First-principles data

Cu3CrTe4 (P-43m) by MACE-MPA-0 (machine-learned potential) -> E_f -0.1 eV per atom
Mn5Au (P-62m) by TPSS (remark: doubtful: it includes the strain energy of another functional's geometry) -> E_f 0.4 eV per atom